Simulation summary

When rock-salt YS (Fm-3m) is calculated with r²SCAN, the room-temperature resistivity is 25.7 uOhm cm.
We ran PBEsol on InAl₂As₃ (P3m1) and found that its frequency of the lowest Γ-point optical mode (negative values denote imaginary frequencies) is 46.59 cm-1, its direction-averaged lattice contribution to the thermal conductivity at room temperature is 21.03 W/(m·K), its phonon thermal conductivity κ_ph in the plane normal to c at room temperature is 24.91 W/(m·K), its lattice thermal conductivity κ_L along c at room temperature is 13.27 W/(m·K) and its average κ_L at room temperature (isotopically pure) is 21.05 W/(m·K).
We ran PBEsol on Sr2ZnN2 (I4/mmm) (on the lattice of Ca2ZnN2) (remark: doubtful) and found that its m_e* is 0.79 m0.
We ran r²SCAN on Mg2Si (Fm-3m) (-1.5% biaxial strain in the (001) plane) and found that its frequency of the lowest Γ-point optical mode (negative values denote imaginary frequencies) is 262.0 cm-1.